Simulation summary

With rev-vdW-DF2, we obtain for the SiHN(CH3)2/TiSi(210) adsorption system (Si-terminated surface, crystal axes chosen so that b < c < a) (remark: this method missed its lab check) a reaction energy of formation from gaseous CH4, NH3, SiH4 and H2 of 0.32 eV. With optB88-vdW//rev-vdW-DF2, we obtain for SiOC(CH3)(CHC(CH3)(O)) adsorption on Si-terminated NiSi2(111) (remark: the same calculation in rev-vdW-DF2 missed its lab check) a reaction energy of formation from gaseous CH4, H2O, SiH4 and H2 of 3.46 eV.